Calculated properties

## In5Al3Sb8 (R3m)
DFT-PBEsol results
bulk modulus K: 46 GPa

## Ca2Mg2Au4AlGa (C222)
PET-OMat-S (machine-learned potential) results
remark: without LO-TO splitting
highest Γ-point phonon frequency: 297 cm-1

## YZrBi (I4/mmm, no. 139)
DFT (r2SCAN) results
volume per atom: 27 Å³ per atom

## Zn₂Cd₂SeS₃ (P1, no. 1)
DFT-PBEsol results
bulk modulus K: 62 GPa

## Ba₂SiGeSe₆ (C2, no. 5)
WC results
electron effective mass m*: 0.36 mₑ

## BeZn₂Se₂Te (P3m1, no. 156)
DFT (r2SCAN) results
E_f: -0.7 eV per atom

## SnSi₄C₂Ge₃ (Imm2, no. 44)
hybrid DFT (HSE06) results
average DOS within approximately ±0.2 eV of the Fermi level: 0.094 states/eV per atom

## Rb₂NaInI₄ (P2/m, no. 10)
hybrid DFT (HSE06) results
calculated band gap Eg: 3.5 eV

## Y₃In₂Al (P4/mmm, no. 123)
r²SCAN+SOC results
calculated band gap Eg: 0.0 eV

## V₂MoIr (P4/mmm, no. 123)
hybrid DFT (HSE06) results
E_f: -0.4 eV per atom

## InGa₅TlSb₇ (R3m, no. 160)
HSE12s results
volume per atom: 31 Å³ per atom

## InGaAl4P6 (P3m1), -3% biaxial strain in the (0001) plane, other dimensions held
DFT (r2SCAN) results
mean nearest-neighbor separation: 2.341 angstrom
minimum first-shell distance around In: 2.440 angstrom
distance from indium to the furthest atom in its first coordination sphere: 2.509 angstrom